* ArSe2 in P21: r2SCAN+rVV10 density 3.56 g/cm³, energy above competing phases 7 meV/atom, cohesive energy 1.83 eV/atom
* Ca3TiOS4 in Cm: r²SCAN density 2.79 g/cm³, energy above competing phases 86 meV/atom, cohesive energy 5.20 eV/atom, states at Fermi level 0.10 per eV per atom
* CaGe2InRu in C2/m: r²SCAN density 6.42 g/cm³, energy above competing phases 71 meV/atom, cohesive energy 4.13 eV/atom, states at Fermi level 0.34 per eV per atom
* Ga2MoO5 in Pnnm: r²SCAN density 5.18 g/cm³, energy above competing phases 100 meV/atom, cohesive energy 5.18 eV/atom
* bismuth(III) oxide in I-43d: r²SCAN density 7.06 g/cm³, energy above competing phases 161 meV/atom, cohesive energy 3.74 eV/atom [experiment: Bi2O3 (P21/c): cohesive energy 1735.6 kJ/mol (298 K, enthalpy of atomisation at 298.15 K); Bi2O3 (bismite, P21/c): density 9 g/cm³]
* LaBiZnO4 in P4/nmm: r2SCAN+rVV10 density 6.94 g/cm³, energy above competing phases 162 meV/atom, cohesive energy 5.00 eV/atom, states at Fermi level 0.06 per eV per atom
* BaO5RuSn in R3m: r²SCAN density 7.12 g/cm³
* CaGeMn2N4 in Cmcm: r²SCAN density 5.27 g/cm³, energy above competing phases 185 meV/atom, cohesive energy 4.46 eV/atom
* Ga2Ge2Ta in Pmma: r²SCAN density 8.54 g/cm³, energy above competing phases 64 meV/atom, cohesive energy 4.37 eV/atom, states at Fermi level 0.20 per eV per atom
* BeMn2Si3 in P4mm: r²SCAN density 5.34 g/cm³, energy above competing phases 5 meV/atom, cohesive energy 4.32 eV/atom
* AlBa2N3Ni in P21/c: r2SCAN+rVV10 density 5.27 g/cm³, energy above competing phases 42 meV/atom, cohesive energy 4.86 eV/atom
* AsSbSn3 in R-3m: r2SCAN+rVV10 density 6.30 g/cm³, energy above competing phases 61 meV/atom, cohesive energy 3.24 eV/atom, states at Fermi level 0.16 per eV per atom
* spinel MgSc2Se4 in Fd-3m: r²SCAN density 4.09 g/cm³, energy above competing phases -6 meV/atom, cohesive energy 4.67 eV/atom
* CoMn2Y in R-3m: r²SCAN density 6.31 g/cm³, energy above competing phases 125 meV/atom, cohesive energy 3.87 eV/atom, states at Fermi level 0.76 per eV per atom
* Ta4Ni7Ir7Se2 in Immm: r2SCAN+rVV10 density 14.96 g/cm³, energy above competing phases 29 meV/atom, cohesive energy 6.83 eV/atom, states at Fermi level 0.40 per eV per atom
* BiInSe5W in P-3: r2SCAN+rVV10 density 7.35 g/cm³, energy above competing phases 44 meV/atom, cohesive energy 3.92 eV/atom
* CO2Si2 in C2: r2SCAN+rVV10 density 2.91 g/cm³, energy above competing phases 83 meV/atom, cohesive energy 6.49 eV/atom
* Co2N3ScSr2 in C2/m: r²SCAN density 5.08 g/cm³, energy above competing phases 155 meV/atom, cohesive energy 4.77 eV/atom
* HgNbSe3 in P21: r2SCAN+rVV10 density 6.99 g/cm³, energy above competing phases 33 meV/atom, cohesive energy 3.80 eV/atom, states at Fermi level 0.19 per eV per atom
* Mg2MnN4Ru in I-4m2: r²SCAN density 5.66 g/cm³, cohesive energy 4.47 eV/atom, states at Fermi level 0.15 per eV per atom
* N2TiV in Pmmn: r²SCAN density 5.67 g/cm³, energy above competing phases 29 meV/atom, cohesive energy 6.35 eV/atom, states at Fermi level 0.14 per eV per atom
* PbTiO2 in P21/c, no spin: r2SCAN+U+rVV10 density 7.62 g/cm³, states at Fermi level 0.232 per eV per atom
* BaHgGe2O6 in P-1, no spin: r²SCAN density 6.30 g/cm³, cohesive energy 4.58 eV/atom
* CrMn3NaTe5 in Ama2: r²SCAN density 5.82 g/cm³, cohesive energy 3.15 eV/atom
* Mo3N2 in R-3m: r²SCAN density 9.36 g/cm³, energy above competing phases 15 meV/atom, cohesive energy 5.71 eV/atom, states at Fermi level 0.51 per eV per atom
* ordered Zr2.5Ti0.5N in Pmma: r²SCAN density 6.34 g/cm³, energy above competing phases 9 meV/atom, cohesive energy 6.38 eV/atom, states at Fermi level 0.48 per eV per atom
* Cr3CoNiSiC in F-43m: r²SCAN density 6.91 g/cm³, energy above competing phases 6 meV/atom, cohesive energy 4.79 eV/atom, states at Fermi level 0.38 per eV per atom
* RhS3V in P21/c: r2SCAN+rVV10 density 5.19 g/cm³, energy above competing phases 54 meV/atom, cohesive energy 4.89 eV/atom
* CoS6Sc2Sr in C2/m: r²SCAN density 3.33 g/cm³, energy above competing phases 78 meV/atom, cohesive energy 4.91 eV/atom, states at Fermi level 0.10 per eV per atom
* Ca4Ga5As in Amm2: r²SCAN density 4.06 g/cm³, energy above competing phases 112 meV/atom, cohesive energy 3.22 eV/atom, states at Fermi level 0.35 per eV per atom
* GeMnNb in P-62m: GGA-PBEsol density 8.56 g/cm³, energy above competing phases 12 meV/atom, states at Fermi level 0.55 per eV per atom
* AuInO4Zn2 in P63/mmc: r²SCAN density 7.96 g/cm³, energy above competing phases 3 meV/atom, cohesive energy 3.93 eV/atom